Simulation summary

crystal; case; functional; remark; result
N₂ adsorbate on F-modified α-cristobalite SiO₂(101) (F: 4.9 nm⁻²); coverage 0.61 per nm², intact; r²SCAN+rVV10; not checked against measurements; E_ads (negative for stable adsorption) -0.14 eV
Hhfac adsorbed on Rh(100); Hhfac: hexafluoroacetylacetone (enol); r²SCAN+rVV10//rev-vdW-DF2; the same calculation in rev-vdW-DF2 missed its lab check; "adsorption energy (negative values indicate binding) -3.06 eV; formation energy (gas-phase reference states: H₂O, CH₄, HF, H₂) 7.50 eV"